HSE06 run on m-ZrO2, La substituting for Zr adjacent to Sc substituting for Zr (remark: the host may rearrange around La_Zr–Sc_Zr(+1); a lower state of La_Zr–Sc_Zr(+1) may be missing; the host may rearrange around La_Zr(+2); the host may rearrange around Sc_Zr(+1)) finished: binding energy (positive means attraction) for Fermi level at the host's own trapped hole's level = 1.46 eV
r²SCAN run on (110) Co4Pt surface [I4/m], top layer Co, then Co and Pt finished: work function φ = 4.15 eV
HSE06 run on Ag2In2SeS3 [C2], F substituting for Se finished: (+1/0) charge transition level above the VBM = 1.33 eV, donor ionization energy (+1/0) = 0.02 eV
r²SCAN run on diamond cubic Si [Fd-3m], interstitial vanadium (V, which isn't a vacancy) finished: (+2/+1) charge transition level above the VBM = 0.20 eV, (+1/0) charge transition level above the VBM = 0.55 eV
HSE06 run on zinc-blende GaP [F-43m], interstitial Ga (remark: further charges may be stable) finished: zero-phonon line for electron capture in charge state +2 = 1.56 eV, lattice reorganization energy λ (e⁻ capture, initial q = +2) = 0.11 eV, average phonon energy for electron capture in charge state +2 = 34 meV, Huang–Rhys factor (lower bound) for electron capture in the +2 charge state = 3.2, classical nonradiative multiphonon (NMP) barrier for electron capture in charge state +2 = 4.93 eV, PL band maximum ħω_max for radiative capture of a CBM electron in charge state +2 = 1.45 eV
HSE06 run on AgGaSeS [Cc], (11-1) surface, ending in S over Ga, from the bulk band edges finished: conduction band minimum below the vacuum level = 4.59 eV
r²SCAN run on Ga1.958Dy0.042O3 [C2/m], random solid solution finished: formation enthalpy = -2.12 eV/atom
HSE06 run on α-quartz SiO2 [P3221], C on O's site next to S on O's site (remark: C_O–S_O(+3) may not be converged; shallow levels aren't counted) finished: maximum stable defect charge q = 3 e
HSE06 run on (100) Bi12TiO20 surface [I23], top layer 2 O, then 4 Bi, from the bulk band edges finished: ionisation energy = 6.09 eV
r²SCAN run on (100) PN2H surface [P2_12_12_1], top layer H (out of NH), then N, N (out of NH) and P finished: surface energy σ = 1.18 J/m2
HSE06 run on (211) cubic perovskite SrMnO3 surface, top layer a half-occupied layer of O, then SrMnO, from the bulk band edges finished: ionisation energy = 6.79 eV
HSE06 run on Sr2YTaO6 [P21/c], (001) surface, ending in O over 2 Sr, from the bulk band edges finished: ionisation energy = 5.24 eV
r²SCAN run on (100) Y2MgGe2 surface [P4/mbm], top layer a half-occupied layer of Mg, then Ge finished: work function φ = 3.85 eV
r²SCAN+U run on Fe2TiO5 [C2/c], (100) surface, ending in O over Fe, O and TiO finished: displacement of surface oxygen atoms away from the middle of the slab = -0.01 angstrom
r²SCAN+U run on ScCrO3 [Pnma], (100) surface, ending in 2 O over ScO, from the bulk band edges finished: conduction band minimum below the vacuum level = 2.70 eV
r²SCAN with HSE06 band edges run on In2SnO5 [Cmcm], In vacancy defect (remark: further charges may be stable) finished: unpaired electron count at charge +2 = 1, unpaired electron count at charge +1 = 2, unpaired electron count at charge 0 = 1, unpaired electron count at charge -2 = 1, unpaired electron count at charge -3 = 0.00
r²SCAN+rVV10 with HSE06 band edges run on RbTi2Br9 [P2/c], Al substituting for Ti (remark: further charges may be stable) finished: unpaired electron count at charge 0 = 1, unpaired electron count at charge -1 = 0.00
r²SCAN run on YCr4C4 [I4/m], (110) surface, ending in C over Cr finished: work function φ = 5.04 eV
r²SCAN run on YTiRuSi2 [I-4m2], (101) surface, ending in Y over Ru finished: work function φ = 2.82 eV
r²SCAN with HSE06 band edges run on alpha-MgSO4, O interstitial finished: unpaired electron count at charge +1 = 1, unpaired electron count at charge 0 = 0.00, unpaired electron count at charge -2 = 0.00
r²SCAN run on (112) La2MoO6 surface [I4_1/acd], top layer O, then 2 La, from the bulk band edges finished: conduction band minimum below the vacuum level = 2.46 eV
r²SCAN run on Fe7Co [R-3m], (11-20) surface, ending in Fe7Co over Fe7Co finished: displacement of surface iron atoms away from the middle of the slab = -0.01 angstrom, displacement of surface cobalt atoms away from the middle of the slab = -0.11 angstrom
r²SCAN run on theta-Al2O3 [C2/m], Ga on Al's site next to Mg on Al's site finished: acceptor ionization energy (0/−1) = 0.24 eV
r²SCAN run on Pd5Ge [C2/m], (001) surface, ending in half a plane of Pd over Pd finished: work function φ = 4.49 eV